Compound; Space group; System; Theory; Remark; Result
rock-salt InN; Fm-3m; (001) surface, 4.7 Å film; GGA-PBEsol; -; surface energy 0.91 J/m2
GaScMgO₄; R3m; -; GGA-PBEsol; -; "lattice constant a 3.297 Å; lattice constant c 25.04 Å; density 4.289 g/cm³; mean distance to the nearest neighbour 1.970 Å; shortest distance between two atoms 1.904 Å"
Ge3Si; P-6m2; In substituting for Si, 1 in 8; GGA-PBEsol; -; substitution energy 0.71 eV
InGaS2; P3m1; -; LDA; -; hole mass (harmonic mean over directions) 0.245 m_e
CuCaP; P6₃/mmc; Mg_Cu defect, 1 in 8; GGA-PBE; doubtful; density of states within about 0.4 eV of the Fermi level 0.228 states/eV per atom
PbMgSe2; R-3m; Ag substituting for Mg, 1 in 7; PET-OMat-S (machine-learned potential); -; substitution energy 2.38 eV
FeNi(010) surface; Cmmm; 10.8 Å film; PET-OMat-S (machine-learned potential); -; surface energy 2.37 J/m2
delafossite CoPtO₂; -; -; GGA-PBEsol; -; mean Fermi velocity 6.635 10⁵ m/s